DFT results

We ran PBEsol on HSE06 geometries on the complex formed by a F interstitial and Nb incorporated on the Hf sublattice in monoclinic HfO2 (charge -1, spin 1/2, about C1 symmetry, nucleus: O with 2 Hf at 2.04 to 2.05 Å and 1 Nb at 2.09 Å, 2.09 Å from the atom with the most spin) (remark: the sign means little, as η is near 1) and found that its quadrupole coupling eQVzz/h of ¹⁷O is 1.15 MHz.
We ran r2SCAN on HSE06 geometries on the complex formed by Cl incorporated on the O sublattice and C incorporated on the O sublattice in monoclinic ZrO2 (charge -2, spin 1/2, on the O site with 4 Zr at a mean 2.21 Å and the O site with 3 Zr at a mean 2.09 Å, about C1 symmetry, nucleus: O with 4 Zr at 2.11 to 2.31 Å, 2.11 Å from the atom with the most spin) and found that its quadrupole coupling eQVzz/h of ¹⁷O is -0.32 MHz and its net spin on the atom (in its Voronoi cell) is 0.068 electrons.